Computed values

We ran LAK on r2SCAN geometries on SiGe:Mn (F-43m, N_Mn = 3.7×10²⁰ cm⁻³, 1.56% of Ge sites) (ordered alloy, neutral dopants in a periodic supercell, undoped r2SCAN lattice parameters, without SOC) (remark: not checked against measurements; its carriers are neither clearly free nor bound; the valence band edge is ill-defined) and found that its calculated mean energy of the majority-spin Mn d level in the gap (above the valence band edge) is 0.13 eV, its calculated bottom of the majority-spin Mn d level in the gap (above the valence band edge) is 0.05 eV, its calculated top of the majority-spin Mn d level in the gap (above the valence band edge) is 0.40 eV, its filling of the majority-spin Mn d level in the gap is 65 % and its share on Mn of the majority-spin Mn d level in the gap is 29 %.